First-principles data

When the gas-phase dissociative ionization e⁻ + Te(NH2)(NEt2) → Te(NEt2)⁺ + NH2 + 2 e⁻ is calculated with ωB97M-V//ωB97X-D3(BJ) (remark: not checked against measurements; a ground state's spin is unsure; spin-contaminated), the thermochemical threshold energy at 0 K is 9.52 eV.
We ran PBE0-D3(BJ)//ωB97X-D3(BJ) on the gas-phase dissociative ionization e⁻ + Ti(CH2Ph)Cl3 → Ti(CH2Ph)Cl2 + Cl⁺ + 2 e⁻ (remark: not checked against measurements) and found that its thermochemical threshold energy at 0 K is 16.80 eV.